First-principles data

Calculations on a surface Co atom (bonded to 9 Co, and to C of the adsorbate; level with the adsorbate-free surface's top heavy atom; one of 2 alike) beside intact adsorbed C2H4 on pristine Co(0001) (θ = 1.19 nm⁻²) with PBEsol ΔSCF on r2SCAN+rVV10 geometries (remark: about the mean of a spin-split line) yield a Co 2p3/2 chemical shift referenced to the substrate's own Co 2p3/2 line of -0.15 eV.